Calculated properties

hybrid DFT (HSE06) gives a (100) film of Cd3Zn2S5 (about 8 Å thick ({110} on the underlying cubic axes), with O for the outermost S) an IP of 6.10 eV.

r2SCAN+SOC gives the (110) Ba$_2$SrSeO$_6$ surface (#225) (5.9 Å thick) an IP of 4.30 eV.